First-principles data

Mg3ZnO4 [Pm-3m], Li on Mg's site; a hydrogen-like model (on r²SCAN's band mass) (remark: a hydrogen-like estimate); dopant acceptor level above the VBM 0.09 eV; deepest defect transition level, from the nearer of the VBM and CBM 0.09 eV